First-principles data

| formula | symmetry | theory | calculated onset–gap separation (E_onset − E_gap) [eV] | direct absorption edge (α = 10 μm⁻¹) [eV] | 589 nm absorption coefficient due to k-conserving transitions [per μm] | limiting efficiency of a 0.5-micrometre-thick solar cell based on the direct absorption spectrum [%] |
|---|---|---|---|---|---|---|
| CrNbF6 | I4/mmm | r²SCAN+U shifted to the HSE06 gap | 1.48 | 4.02 | 0.00 | 0.5 |